DFT results

F₃Si-CF₃ splitting off CF₂ by MP2 (PySCF, basis: jun-cc-pV(Q+d)Z) => reaction energy 0.474 eV